Within r2SCAN, a (102) slab of tetragonal AgZn2InTe4 (I-42m) is found to have an ionization potential of 5.34 eV.
Within r2SCAN+rVV10, a (001) slab of orthorhombic BiScS3 (Pnma) is found to have an ionization potential of 6.08 eV.
Within r2SCAN+rVV10, a (10-10) slab of hexagonal LiBaP (P6_3/mmc) is found to have an ionization potential of 3.22 eV.
A (010) slab of orthorhombic MgAl2SiN4 (Pmn2_1) was studied in r2SCAN+rVV10, where its ionization potential equals 5.07 eV.
Within r2SCAN, a (10-12) slab of trigonal AgScSe2 (P-3m1) is found to have an ionization potential of 5.72 eV.
Within r2SCAN+U, a (0001) slab of corundum-type Ga2O3 is found to have an ionization potential of 7.01 eV.
Within r2SCAN+rVV10, a (111) slab of monoclinic SrEr2Se4 (P2/m) (remark: 4f levels left out) is found to have an ionization potential of 5.40 eV.
A (001) slab of Ruddlesden–Popper Ba3Sn2O7 was studied in r2SCAN, where its ionization potential equals 3.89 eV.
Within r2SCAN+rVV10, a (10-2) slab of monoclinic Ac2OsO6 (P2_1/c) is found to have an ionization potential of 4.92 eV.
Within r2SCAN, a (100) slab of tetragonal LiGeBO4 (I-4) is found to have an ionization potential of 7.70 eV.
The (110) surface of β-Zn2V2O7 (C2/m) was studied in r2SCAN, where its ionization potential equals 7.68 eV.
A (0001) slab of rhombohedral YZnPO (R-3m) was studied in r2SCAN, where its ionization potential equals 4.39 eV.
Within r2SCAN+U+rVV10, a (103) slab of tetragonal CdNi2O4 (I4_1/amd) is found to have an ionization potential of 5.77 eV.
A (010) slab of orthorhombic ZnGaSbTe (Pmn2_1) was studied in r2SCAN+rVV10, where its ionization potential equals 4.77 eV.
A (100) slab of tetragonal Sr2ZnMoO6 (I4/m) was studied in r2SCAN+rVV10, where its ionization potential equals 5.91 eV.
A (131) slab of monoclinic Ca5P8 (C2/m) was studied in r2SCAN, where its ionization potential equals 4.37 eV.
A (001) slab of Ruddlesden–Popper Ba3Zr2O7 was studied in r2SCAN, where its ionization potential equals 4.04 eV.
Within r2SCAN+rVV10, a (010) slab of monoclinic MgIn2GeN4 (Pc) is found to have an ionization potential of 4.97 eV.
Within r2SCAN, a (110) slab of cubic Gd2Ti2O7 (Fd-3m) is found to have an ionization potential of 5.85 eV.
A (001) slab of tetragonal LaBiOS2 (P4/nmm) was studied in r2SCAN+D4, where its ionization potential equals 5.31 eV.
Within r2SCAN, a (101) slab of tetragonal Ba2CuIrO6 (I4/m) is found to have an ionization potential of 4.27 eV.
Within r2SCAN, a (111) slab of cubic Pr3BiO6 (Ia-3) (remark: 4f levels left out) is found to have an ionization potential of 4.71 eV.
A (110) slab of tetragonal MgBeO2 (I-42d) was studied in r2SCAN, where its ionization potential equals 6.05 eV.
A (110) slab of tetragonal NaGaTe2 (I4/mcm) was studied in r2SCAN+rVV10, where its ionization potential equals 3.99 eV.